CsRbV2N4 [F-43m], -1% uniaxial strain along [110] / PET-OMAD-S (machine-learned potential) / mean atomic volume: 17.5 Å³/atom